First-principles data

Calculations on an O atom (bonded to 1 In, 1 Ga and 2 Zn; 3.67 Å from the defect) at an O vacancy (charge 0; the missing O was bonded to 2 In and 1 Ga; nearest metals Ga at 1.6 Å, In at 1.7 Å, In at 2.5 Å, In at 3.5 Å and In at 3.5 Å) in a-InGaZnO$_4$ obtained at a quenching rate of 270 K ps⁻¹ with r2SCAN (remark: such values missed their lab check; a learned potential made the glass) yield a ¹⁷O quadrupole coupling C_Q (eQV_zz/h) of -1.90 MHz and an EFG asymmetry parameter η of 0.31.